Simulation summary

Task: estimate the r2SCAN result for rock-salt calcium selenide (Fm-3m).
Answer: mass density 3.766 g/cm^3, mean NN distance 2.972 Å, lattice parameter along the a axis 5.944 Å and avg. NN distance at the Se site (6 neighbors) 2.972 Å
Experimentally, it has a density of 3.8 g/cm³ and a = 5.91 Å (rocksalt).

Q: What does PBEsol give for cubic Ru$_{5}$Cu$_{3}$ (Im-3m)?
A: The mass density is 11.21 g/cm^3, the mean NN distance is 2.558 Å, the lattice parameter along the a axis is 5.909 Å and the avg. NN distance at the Cu site (8 neighbors) is 2.558 Å.